DFT results

With PBEsol on HSE06 geometries, we obtain for a complex of an In-for-Ga substitution and a Mn-for-Ga substitution (In_Ga–Mn_Ga) in alpha-gallium nitride (charge 0, spin 2, about Cs symmetry, nucleus: Ga with 4 N at 1.94 Å, 3.26 Å from the atom with the most spin, mean of 2 alike) a quadrupole coupling eQVzz/h of ⁶⁹Ga of 4.88 MHz and a net spin on the atom (in its Voronoi cell) of 0.011 electrons.
Calculations on a complex of a C-for-O substitution and a Mg-for-Ga substitution (C_O–Mg_Ga) in β-gallium oxide (charge +2, spin 1/2, on the O site with 3 Ga at a mean 1.91 Å and the Ga site with 6 O at a mean 2.00 Å, about C1 symmetry, nucleus: Ga with 3 O at 1.81 to 1.86 Å and 1 C at 2.01 Å, 2.01 Å from the atom with the most spin) with DD-PBE0 on HSE06 geometries yield a quadrupole coupling eQVzz/h of ⁶⁹Ga of -37.3 MHz and a net spin on the atom (in its Voronoi cell) of 0.017 electrons.